Calculated properties

Task: estimate the SCAN result for Ra substituting for Cs (site 2 of 2) in CsFeF4 in P4/nmm (1 in 4) (remark: not the ground state; doubtful: it includes the strain energy of another functional's geometry).
Answer: substitution energy -3.2 eV

Q: What does DFT-HSE06 give for a Bi substitutional on Si (BiSi) in O3SiZn in Ibam, orthorhombic (on 1 of 8 sublattice sites)?
A: The substitution energy is 7.9 eV.

Task: estimate the optPBE-vdW result for Ta substituting for Nb (site 2 of 2) in BiNbO4 in P-1 (1 in 4) (remark: doubtful: it includes the strain energy of another functional's geometry).
Answer: substitution energy -0.5 eV

Task: estimate the optB88-vdW result for Pb substituting for Sn in Cu2CdSnS2Se2 in C2 (1 in 4) (remark: doubtful: it includes the strain energy of another functional's geometry).
Answer: substitution energy 0.7 eV